dissociative attachment of a free electron to SiFCl2I (gas phase, products SiFCl2⁻ and I) by r2SCAN-D4//ωB97X-D3(BJ) (remark: not checked against measurements) → thermochemical reaction threshold ΔE(0 K) 0.52 eV
gas-phase dissociative electron attachment e⁻ + PH2Et → PHEt + H⁻ by CCSD(T)//ωB97X-D3(BJ) (remark: not checked against measurements) → thermochemical reaction threshold ΔE(0 K) 2.73 eV
gas-phase dipolar dissociation e⁻ + CuCl(OH2) → CuCl⁻ + H2O⁺ + e⁻ by r2SCAN-D4//ωB97X-D3(BJ) (remark: not checked against measurements) → thermochemical reaction threshold ΔE(0 K) 12.13 eV
gas-phase dissociative ionization e⁻ + GeH3(SiMe3) → GeH2(SiMe3) + H⁺ + 2 e⁻ by r2SCAN-D4//ωB97X-D3(BJ) (remark: not checked against measurements) → thermochemical reaction threshold ΔE(0 K) 16.93 eV
gas-phase ion-pair formation e⁻ + HfCl(NMe2)2 → Hf(NMe2)2⁺ + Cl⁻ + e⁻ by B2GP-PLYP-D3(BJ)//ωB97X-D3(BJ) (remark: not checked against measurements) → thermochemical reaction threshold ΔE(0 K) 7.42 eV
gas-phase dipolar dissociation e⁻ + Ni(C2H4)(CO) → Ni(C2H4)⁻ + CO⁺ + e⁻ by PBE0-D3(BJ)//ωB97X-D3(BJ) (remark: not checked against measurements; the double hybrid and the other functionals disagree) → thermochemical reaction threshold ΔE(0 K) 15.76 eV
gas-phase dissociative electron attachment e⁻ + GeCl3(OSiMe3) → GeCl2(OSiMe3)⁻ + Cl by ωB97M-V//ωB97X-D3(BJ) (remark: not checked against measurements) → thermochemical reaction threshold ΔE(0 K) 0.24 eV
dissociative (e, 2e) ionization of an isolated InH3(PH3) molecule into free PH3 and the loosely bound complex InH3⁺ by B2GP-PLYP-D3(BJ)//ωB97X-D3(BJ) (remark: not checked against measurements) → thermochemical reaction threshold ΔE(0 K) 9.93 eV
gas-phase dissociative ionization e⁻ + ZnEt(CF3) → Zn(CF3)⁺ + C2H5 + 2 e⁻ by r2SCAN-D4//ωB97X-D3(BJ) (remark: not checked against measurements) → thermochemical reaction threshold ΔE(0 K) 10.89 eV
reaction HfF(OH)2(g) + e⁻ → HfF(OH)(g) + OH⁻(g) by B2GP-PLYP-D3(BJ)//ωB97X-D3(BJ) (remark: not checked against measurements) → thermochemical reaction threshold ΔE(0 K) 3.75 eV
gas-phase dissociative electron attachment e⁻ + GaMe2(tBu) → GaMe2⁻ + tBu by B2GP-PLYP-D3(BJ)//ωB97X-D3(BJ) (remark: not checked against measurements) → thermochemical reaction threshold ΔE(0 K) 1.81 eV
gas-phase dissociative ionization e⁻ + Co(CO)(NO)(CNMe) → Co(CO)(CNMe) + NO⁺ + 2 e⁻, CNMe: methyl isocyanide by PBE0-D3(BJ)//ωB97X-D3(BJ) (remark: not checked against measurements; the double hybrid and the other functionals disagree) → thermochemical reaction threshold ΔE(0 K) 11.37 eV